Simulation summary

| crystal | space group | system | theory | remark | result |
|---|---|---|---|---|---|
| rhombohedral TiNBr | No. 166 | uniaxially strained by -1% along [11-20] | vdW-DF-cx | - | strain energy E$_{s}$ 0.740 meV per atom; σ$_{uniaxial}$ (tensile > 0) -1.423 GPa |
| tetragonal ordered Mg$_{0.25}$Cd$_{0.25}$Hg$_{0.5}$Se | No. 121 | uniaxially strained by -0.8% along [100] | DFT (PBEsol) | - | strain energy E$_{s}$ 0.128 meV per atom; σ$_{uniaxial}$ (tensile > 0) -0.180 GPa |
| monoclinic Al$_{4}$N$_{2}$PSb | No. 6 | uniaxially strained by +1% along [001] | SevenNet-0 (machine-learned potential) | - | strain energy E$_{s}$ 0.447 meV per atom; σ$_{uniaxial}$ (tensile > 0) 0.852 GPa |
| tetragonal SiC | No. 136 | -0.8% equibiaxial strain in (001) | GFN1-xTB (tight binding) | - | strain energy E$_{s}$ 1.839 meV per atom; average in-plane stress (tensile positive) -3.111 GPa |
| zinc-blende ZnSe | No. 216 | uniaxial [110] strain of +2.25%, laterally clamped | mBEEF | - | strain energy E$_{s}$ 6.706 meV per atom; σ$_{uniaxial}$ (tensile > 0) 2.804 GPa |
| hexagonal LaCuSi | No. 194 | uniaxially strained by -1.5% along [11-20] | PET-OMat-S (machine-learned potential) | - | strain energy E$_{s}$ 1.812 meV per atom; σ$_{uniaxial}$ (tensile > 0) -1.726 GPa |
| cubic KTaO$_{3}$ | No. 221 | uniaxial [001] strain of +2.4%, laterally clamped | SevenNet-l3i5 (machine-learned potential) | - | strain energy E$_{s}$ 8.932 meV per atom; σ$_{uniaxial}$ (tensile > 0) 8.758 GPa |
| W | Pm-3n | -2.4% biaxial strain in the (110) plane | EAM (force field) | - | strain energy E$_{s}$ 15.40 meV per atom; average in-plane stress (tensile positive) -6.904 GPa |
| tetragonal ordered Sc$_{0.25}$Ga$_{0.5}$Al$_{0.25}$N | No. 115 | -2% equibiaxial strain in (110) | MACE-MPA-0 (machine-learned potential) | - | strain energy E$_{s}$ 6.106 meV per atom; average in-plane stress (tensile positive) -4.206 GPa |
| ilmenite-type NiTiO$_{3}$ | - | uniaxially strained by +1.5% along [1-100] | PET-OMat-S (machine-learned potential) | not the ground state | strain energy E$_{s}$ 1.548 meV per atom; σ$_{uniaxial}$ (tensile > 0) 3.271 GPa |
| tetragonal Ga$_{2}$AlBN$_{4}$ | No. 111 | under +1.5% shear between [100] and [001] | DFT (PBEsol) | - | strain energy E$_{s}$ 1.257 meV per atom; stress in shear 2.804 GPa |
| triclinic CdGaAlSSe$_{3}$ | No. 1 | +1% equibiaxial strain in (001) | SevenNet-0 (machine-learned potential) | - | strain energy E$_{s}$ 0.594 meV per atom; average in-plane stress (tensile positive) 0.362 GPa |